First-principles data

crystal  symmetry  system  functional  density of states within about 0.4 eV of the Fermi level [states/eV per atom]  spin polarisation near the Fermi level [%]
tetragonal CoIr9Ru2  P4/mmm  +1% equibiaxial strain in (100)  optPBE-vdW  1.025  -0.94